{"formula": "Ti3P2S8", "sg": "P-3m1", "xc": "HSE06", "sizes of the largest moments within atomic spheres (Ti) [μB]": 0.80}
{"formula": "FeNi6Cu", "sg": "P4/mmm", "xc": "r2SCAN+SOC", "orbital moments (spins along c, Fe) [μB]": 0.054, "orbital moments (spins along a, Fe) [μB]": 0.050}
{"formula": "Ba2GaNbO6", "sg": "Fm-3m", "case": "Ti on Nb's site, in the growth that favours it most", "xc": "r2SCAN with HSE06 band edges", "formation energy with Fermi level in mid gap [eV]": -0.02}
{"formula": "Ca2Ge7O16", "sg": "P-4b2", "case": "holes", "xc": "r2SCAN+SOC", "remark": "The holes are so heavy that they may hop rather than move in bands, which the calculation assumes", "highest power factor over relaxation time (300 K) [×10¹⁰ W/(m K² s)]": 6.7}
{"formula": "VMo2CoP4", "sg": "P-3m1", "xc": "r2SCAN+SOC", "orbital moments (spins along [0.50 1 0.49], V) [μB]": 0.001, "orbital moments (spins along [0.50 1 0.49], Co) [μB]": 0.005, "orbital moments (spins along a, Co) [μB]": 0.009}
{"formula": "BiGaO3 (100) (Pcca)/C (100) (Fd-3m)", "xc": "r2SCAN+rVV10", "interface dipole [eV]": -1.52}
{"formula": "HfFe4Zn8", "sg": "I4/mmm", "xc": "r2SCAN+SOC", "magnetic anisotropy constant [MJ/m³]": 0.36, "magnetic anisotropy energy [meV per magnetic atom]": 0.10}
{"formula": "RbZn(HSeO3)2Br", "sg": "P2/c", "case": "holes", "xc": "HSE06+SOC", "highest power factor over relaxation time (900 K) [×10¹⁰ W/(m K² s)]": 13}